Computed values

Q: What does DFT-PBEsol give for randomly placed interstitial O atoms in Cu [Fm-3m] (2.9 per 100 lattice sites)?
A: The typical distance from O to the nearest O is 4.28 Å, the typical distance from O to the nearest Cu is 1.95 Å and the typical distance from Cu to the nearest Cu is 2.46 Å.

Q: What does RPBE//rev-vdW-DF2 give for HBr* dissociation into Br* and H* on the Si-terminated (10-11) surface of hexagonal MoSi<sub>2</sub>?
A: The activation barrier from the adsorbed reactant is 0.17 eV and the energy of the transition state relative to the gas-phase reactant is 0.21 eV.